Calculated properties

Q: What does SOGGA11 give for HfTeHI (space group R3m) (under +2.25% shear between [1-100] and [0001])?
A: The calculated smallest direct gap is 2.188 eV.

Q: What does PET-OMat-S (machine-learned potential) give for Sc2Co3Si (space group P63/mmc)?
A: The shear modulus (Hill average) is 66.70 GPa, the Young's modulus (Hill average) is 173.9 GPa, the elastic constant C11 is 253.9 GPa, the elastic constant C12 is 86.48 GPa, the elastic constant C13 is 96.95 GPa and the elastic constant C33 is 263.3 GPa.

Q: What does GFN1-xTB (tight binding) give for WPd12 (space group Im-3)?
A: The bulk modulus is 142 GPa.

Task: estimate the PBEsol result for Pt2RhCo4Ni (space group P4/mmm).
Answer: elastic constant C44 154.1 GPa, Poisson's ratio (Hill average) 0.285, longitudinal speed of sound in a polycrystal 5.486 km/s, transverse speed of sound in a polycrystal 3.007 km/s and elastic Debye temperature 433.8 K

Q: What does PBEsol give for Sr2AuBiO6 (space group C2/m)?
A: The lowest optical phonon at the zone centre (negative if imaginary) is 74.11 cm⁻¹, the mean electronic relative permittivity is 5.546 and the long-wavelength refractive index (mean over directions) is 2.355.

Q: What does LDA give for Zr8Cu2FeNi (space group P422) (+5.4% shear strain between [001] and [110])?
A: The density of states within about 0.4 eV of the Fermi level is 1.263 states/eV per atom.

Q: What does HSE06 give for MnFe2Al (space group I4/mmm) (remark: doubtful: the run may have ended in a false, metastable or unconverged electronic or spin state)?
A: The largest spin moment on one atom is 3.612 μB.

Q: What does MS1 give for MoP2 (space group Cmc21)?
A: The volume is 14.6 Å³ per atom.

Task: estimate the PBEsol result for Y2CoNi4Si3 (space group P-4m2) (uniaxial strain ε = +2% along [100]).
Answer: calculated band gap 0.00 eV

Q: What does BLYP give for Sc2Ti2BiSb (space group I4mm) (remark: doubtful: it includes the strain energy of another functional's geometry)?
A: The energy of formation is -0.43 eV per atom.

Task: estimate the PBEsol result for SrRu2Ga5 (space group Immm).
Answer: density 7.293 g/cm³, mean distance to the nearest neighbour 2.557 Å, lattice constant a 3.915 Å, lattice constant b 7.133 Å, lattice constant c 10.41 Å and mean distance from the Ru site to its 7 nearest neighbours 2.513 Å

Q: What does r2SCAN give for Mg2Pb5Se2Te5 (space group R3m)?
A: The energy of formation is -0.57 eV per atom.

Task: estimate the optB88-vdW result for Pb4Po3Te (space group Pm-3m).
Answer: Poisson's ratio (Hill average) 0.262, longitudinal speed of sound in a polycrystal 2.803 km/s, transverse speed of sound in a polycrystal 1.593 km/s and elastic Debye temperature 158.7 K

Q: What does r2SCAN give for ordered Sr0.5Ca0.5MgZnGe2 (space group C222) (uniaxial strain ε = +1% along [001])?
A: The volume is 21.2 Å³ per atom.

Q: What does vdW-DF-C09 give for FeAu5Ag2 (space group I4/mmm)?
A: The density of states within about 0.2 eV of the Fermi level is 0.654 states/eV per atom, the spin polarisation near the Fermi level is -59.50 % and the largest spin moment on one atom is 3.063 μB.

Task: estimate the HSE12+SOC result for V2Ta3Si4 (space group P21/c).
Answer: calculated band gap 0.00 eV

Q: What does PBEsol give for Ir5CoAl4 (space group P4/mmm) (at 5 GPa)?
A: The net moment is 0.28 μB per atom.

Task: estimate the r2SCAN+SOC result for Ta2VMo5 (space group I4/mmm).
Answer: volume 15.8 Å³ per atom

Task: estimate the HSE06 result for ZnSnSSe (space group P63mc) ((0001) plane strained biaxially by +1%, remaining dimensions unchanged).
Answer: calculated smallest direct gap 1.472 eV

Task: estimate the PBEsol result for Hf2Ni2AlAs (space group I-42d) (uniaxial strain ε = +2% along [001]).
Answer: volume 16.6 Å³ per atom

Q: What does r2SCAN+D4 give for C6N6O3 (space group P21) (at p = 4 GPa)?
A: The mean electron mass is 2.13 electron masses.

Task: estimate the r2SCAN result for W3Au (space group Pm-3n).
Answer: lattice constant a 5.042 Å, density 19.39 g/cm³, mean distance to the nearest neighbour 2.596 Å, shortest distance from Au to its first shell of neighbours 2.819 Å and longest distance from Au to its first shell of neighbours 2.819 Å

Q: What does PBEsol give for TaCu5Al4 (space group P4/mmm) (on the lattice of TaCo5Al4)?
A: The density of states within about 0.2 eV of the Fermi level is 0.255 states/eV per atom.

Q: What does LDA+SOC give for ZrNbC2 (space group P4/mmm)?
A: The density of states within about 0.2 eV of the Fermi level is 0.321 states/eV per atom and the mean Fermi velocity is 6.596 10⁵ m/s.